DFT results

Calculations on a Hf atom (in C11H25HfN3; bonded to 3 N and 5 C, and to O of the surface) of reacted HfCp(NMe2)3 (turned into C11H25HfN3 (with H2 from the slab, on O)) on hydroxylated β-Ga2O3(010), with 5.8 terminal OH and 5.8 bridging OH per nm² (coverage 0.73 per nm²) with HSE06 ΔSCF on r2SCAN+rVV10 geometries (remark: its lab check passed, but had no case like this; its calibration, in a metal, may not carry over; other products may be lower; less sure for a transition metal in a compound) yield a binding energy E_b of the hafnium 4f7/2 level with respect to the vacuum level of the surface without adsorbates (calibrated to one measured line) of 21.15 eV.
Calculations on interstitial hydrogen in amorphous indium silicon zinc oxide (In:Si:Zn = 3:1:2) (E_F at the CBM, referenced to ½H₂) with DD-PBE0 (remark: a learned potential made the glass; not checked against measurements) yield a root-mean-square deviation of the formation energy from its site average, charge +1 of 0.30 eV and a std. dev. of ΔE_f among defect sites (charge state -1, only hydride sites kept at -1) of 0.42 eV.
Calculations on Br bound to the Si vacancy in NiSi (nickel silicide) (No. 62) (6 Ni and 2 Si around the bromine atom) with RPBE on rescaled r2SCAN geometries (remark: not checked against measurements; the small cell strains the interstitial, raising its energy) yield an interstitial Br–vacancy binding energy without zero-point correction (positive = attractive) of 3.50 eV and a trapping energy of interstitial bromine at the vacancy (positive if trapping is favourable, including r2SCAN zero-point energy) of 3.50 eV.
With transition-state theory on r2SCAN+rVV10, we obtain for the reaction Si-H* + VO(OiPr)3 → Si-VO(OiPr)2* + iPrOH (ligand exchange on a hydrogen-ended surface) on H-passivated Si(100)-(2×1), each dimer atom bonded to one H (surface cell area 1.18 nm²) (remark: not checked against measurements; crowded by its periodic images) a log10 of the rate constant in s⁻¹ from the adsorbed state at 100 °C of -7.6, a log10 of the rate constant in s⁻¹ from the adsorbed state at 200 °C of -3.3, a log10 of the rate constant in s⁻¹ from the adsorbed state at 300 °C of -0.5 and a log10 of the rate constant in s⁻¹ from the adsorbed state at 400 °C of 1.5.
Calculations on a tellurium dopant on an oxygen site in alpha-Al₂O₃ (No. 167) (net spin moment: 0 μB for charge +4, 1 μB for charge +3) with DD-r2SCAN (remark: it has rearranged away from the named sites; one charge is never the lowest (negative U); an unsure charge correction; such values missed their lab check) yield a reorganisation energy λ for q = +4, starting at the q = +3 equilibrium geometry of 1.66 eV, a S (q = +4, from the q = +3 geometry) of 40, an effective phonon energy ħΩ in charge state +4, along the +4/+3 configuration coordinate of 35 meV, a reorganisation energy λ for q = +3, starting at the q = +4 equilibrium geometry of 1.70 eV, a S (q = +3, from the q = +4 geometry) of 41 and an effective phonon energy ħΩ in charge state +3, along the +4/+3 configuration coordinate of 35 meV.
Calculations on the gas-phase dissociative electron attachment e⁻ + Se(NH2)(NEt2) → Se(NH2) + NEt2⁻ with PBE0-D3(BJ)//ωB97X-D3(BJ) (remark: not checked against measurements) yield a reaction threshold energy from thermochemistry at 0 K of 1.25 eV.
With PBEsol ΔSCF on r2SCAN+rVV10 geometries, we obtain for a C atom (bonded to 3 F and C; C-F 1.32 to 1.37 Å, C-C 1.54 Å) of intact adsorbed hexafluoroacetylacetone (enol) on pristine MgO(100) (surface coverage 0.71 nm⁻²) (remark: not checked against measurements; at best metastable, as a reacted form is lower; a bond of the surface opens; less sure, as electrons probably drifted into a level that the hole pulls down) a chemical shift of the carbon 1s binding energy relative to carbon bound to 3 F and C in Hhfac vapour, with its heavy neighbours 1.32, 1.34, 1.35 and 1.54 Å away of -1.92 eV.
Calculations on the gas-phase reaction WO(OH)₂Cl₂ + H₂O → WO(OH)₃Cl + HCl with ωB97X-D3(BJ) yield a length of the first reactant's tungsten–chlorine bond undergoing reaction of 2.28 Å, a Mayer bond order in reactant 1 of the W–Cl bond involved in the reaction of 1.06, a W Hirshfeld charge (first reactant) of 0.79 e, a length of the hydrogen–oxygen bond that reacts in the second reactant of 0.96 Å and a Mayer bond order in reactant 2 of the H–O bond involved in the reaction of 1.00.
With transition-state theory on PBEsol with r2SCAN+rVV10's prefactor, we obtain for a single Bi adatom on Ru(0001) (remark: the same calculation in r2SCAN+rVV10 missed its lab check on barriers; only a scale, as the barrier is under 3 kT) a site-to-site jump frequency per path along the easiest direction at 250 °C of 1e+11 s⁻¹ and a site-to-site jump frequency per path along the easiest direction at 400 °C of 1.7e+11 s⁻¹.
Calculations on a bilayer of GaSe-type Ga2SeTe (Se-Ga-Ga-Te from the bottom) with its upper layer shifted 5/12 of the cell's long diagonal from AbbA AbbA stacking (sites lettered from the bottom, anions in capitals, AbbA BccB is at 1/3) with r2SCAN+rVV10 (remark: not checked against measurements) yield a relative energy with respect to AbbA BccB stacking of 9.82 meV per unit cell, a perpendicular distance between facing atomic planes of neighbouring layers of 3.477 Å and an electrostatic potential difference (vacuum above minus vacuum below) of 670.1 mV.
Calculations on the MoF₅ + SiH₂I₂ → MoF₄I + SiH₂FI ligand-exchange transition state in the gas phase (doublet-state reaction) with ωB97X-D3(BJ) yield an interatomic distance R(Si-F) of the incipient bond of 1.81 Å and a MBO of the forming Si–F bond of 0.58.
With HSE, we obtain for F on O's site next to Sc on Hf's site in HfZrO4 (Pc) (polar orthorhombic phase, Hf and Zr in alternate (001) planes, charge +1, spin 1/2, on the O site with 2 Hf and 1 Zr at a mean 2.11 Å, about C1 symmetry, nucleus: F with 1 Sc at 2.15 Å, 1 Hf at 2.26 Å and 1 Zr at 2.27 Å, part of the defect, 2.95 Å from the atom with the most spin) (remark: a lower, rearranged state exists; in a test radical the isotropic part was over 25% off the all-electron value) an isotropic ¹⁹F hyperfine coupling constant of -2.57 MHz and an anisotropic ¹⁹F hyperfine constant b (A∥ = a + 2b) of 1.93 MHz.